Calculated properties

- dissociation of adsorbed SiFCH3 into adsorbed SiCH3 and F on Ni/Si-terminated NiSi(010) (b < a < c setting): harmonic transition-state theory on rev-vdW-DF2 (remark: this method missed its lab check on barriers) log10 of the forward rate constant in s⁻¹ at 200 °C 10.0, log10 of the forward rate constant in s⁻¹ at 300 °C 10.4, log10 of the forward rate constant in s⁻¹ at 400 °C 10.7, log10(k_rev/s⁻¹) at 300 °C, per site at unit coverages 6.8
- reaction TiCp2* + H* → Ti(Cp)* + CpH* on Si/Ti-terminated Ti5Si3(0001): harmonic transition-state theory on optB88-vdW//rev-vdW-DF2 (remark: the same calculation in rev-vdW-DF2 missed its lab check on barriers; the program warned about an electronic state; the saddle is only one stage's, and another may be higher; a much lower path may exist; DFT didn't follow the whole path) log10 of the site-normalized forward rate constant in s⁻¹ at unit coverages, 200 °C -11.3, log10 of the site-normalized forward rate constant in s⁻¹ at unit coverages, 300 °C -7.1, log10 of the site-normalized forward rate constant in s⁻¹ at unit coverages, 400 °C -4.1, log10(k_rev/s⁻¹) at 300 °C, per site at unit coverages 4.6